Computed values

C7H3F2As (P21/m)
functional: r²SCAN+D3(BJ)
calculated smallest direct gap: 2.685 eV

Zn2Sn2P3Sb (C2)
functional: HSE06
calculated smallest direct gap: 1.027 eV

La2CF2 (R-3m)
functional: rev-vdW-DF2
calculated smallest direct gap: 0.800 eV

wurtzite GaAs (P63mc), +5.4% shear strain between [0001] and [1-100]
functional: HSE06
calculated smallest direct gap: 1.204 eV
median energy of the optical transitions: 4.723 eV
energy relative to the unstrained cell: 8.103 meV/atom
shear stress: 2.095 GPa
experiment: unstrained GaAs (cubic, F-43m): band gap 1.42 eV (direct)

FeC4N6 (P42/mnm)
functional: PBEsol
calculated smallest direct gap: 0.905 eV

C8H6S2 (P21/c), +1.5% uniaxial strain along [001], other dimensions held
functional: HSE06+D3
calculated smallest direct gap: 3.601 eV
hole mass (harmonic mean over directions): 5.393 m_e
energy relative to the unstrained cell: -0.046 meV/atom
uniaxial stress, positive in tension: 0.138 GPa

Ga2SeS (P2/m), +1% uniaxial strain along [010]
functional: HSE06
calculated smallest direct gap: 2.436 eV

C5FeO5 (C2/c)
functional: HSE06+D3
calculated smallest direct gap: 4.936 eV

Rb2PbBr2I2 (I4/mmm)
functional: LAK
calculated smallest direct gap: 2.752 eV

InGaB2As4 (Cm), at 5 GPa
functional: HSE06
calculated smallest direct gap: 0.954 eV
median energy of the optical transitions: 5.046 eV

TiSn2SSe5 (P3m1), on the lattice of HfSn2SSe5
functional: GW (G0W0 from PBE)
calculated smallest direct gap: 1.500 eV

CaRhO6Br (P312), +2.4% biaxial strain in the (0001) plane, other dimensions held
functional: HSE06
calculated smallest direct gap: 2.658 eV
energy relative to the unstrained cell: 16.19 meV/atom
mean in-plane stress, positive in tension: 8.964 GPa

C7H7ClO4 (P-1), +1.5% biaxial strain in the (010) plane
functional: r²SCAN+D3(BJ)
calculated smallest direct gap: 3.059 eV

CsMg3ZnPAs2 (Pmm2), -1.5% biaxial strain in the (010) plane, other dimensions held
functional: HSE06
calculated smallest direct gap: 1.618 eV
hole mass (harmonic mean over directions): 0.414 m_e
median energy of the optical transitions: 4.789 eV

Cs2ScAlC4O12 (P-1)
functional: DD-r²SCANH
calculated smallest direct gap: 8.467 eV

CsCuGeF6 (P312)
functional: PBEsol+D3(BJ)
calculated smallest direct gap: 0.658 eV

HfZrTiSe6 (P312), +1% biaxial strain in the (0001) plane
functional: vdW-DF-cx
calculated smallest direct gap: 0.679 eV

CsRbO2 (C2/c), on the lattice of CsKO2
functional: evGW0@r²SCAN
calculated smallest direct gap: 4.263 eV

PbZn7O8 (P3m1)
functional: LDA
calculated smallest direct gap: 2.053 eV

HfTi2S6 (P-31m)
functional: GW (G0W0 from r²SCAN)
calculated smallest direct gap: 1.821 eV

C6H14O5 (C2), at 3 GPa
functional: HSE06+D3(BJ)
calculated smallest direct gap: 7.950 eV
hole mass (harmonic mean over directions): 1.884 m_e

Pt2NiPdO8 (P-1)
functional: HSE06
calculated smallest direct gap: 1.800 eV
hole mass (harmonic mean over directions): 1.431 m_e

AgGaP2Se6 (P-31c), +0.5% biaxial strain in the (0001) plane
functional: r²SCANh
calculated smallest direct gap: 1.563 eV
experiment: unstrained AgGaP2Se6 (α, orthorhombic, Pbca): band gap 2.6 eV

Cd3STe2 (Imm2)
functional: r²SCAN+rVV10
calculated smallest direct gap: 0.974 eV